First-principles data

* TiAl3-type Ga3Nb: DFT-PBEsol resistivity at 300 K 24 μΩ cm
* CuZrGe in P4/nmm: DFT (r2SCAN) resistivity at 300 K 14 μΩ cm
* CuRhIr2 in Pmm2, at the lattice parameters of Ir2RhPt: DFT (r2SCAN) resistivity at 300 K 17 μΩ cm
* Mo3Si4 in I4/mmm: DFT-PBEsol resistivity at 300 K 37 μΩ cm
* Ga2InZnSr in Imm2: DFT (r2SCAN) resistivity at 300 K 15 μΩ cm
* TiPtAu2 in Cmcm: DFT-PBEsol resistivity at 300 K 42 μΩ cm
* Al2NiZn3La2 in P3m1: DFT (r2SCAN) resistivity at 300 K 53 μΩ cm
* Au5Ca in F-43m, at the lattice parameters of SrAu5: DFT (r2SCAN) resistivity at 300 K 47 μΩ cm